First-principles data

r²SCAN on HSE06 geometries predicts that Pd on Si's site in 4H-SiC (space group P63mc) (4H polytype, charge -1, spin 3/2, on the hexagonal site of Si, about C3v symmetry) has a net spin on all the C atoms of 1.71 electrons, a net spin on all the Pd atoms of 0.97 electrons and a net spin on all the Si atoms of 0.32 electrons.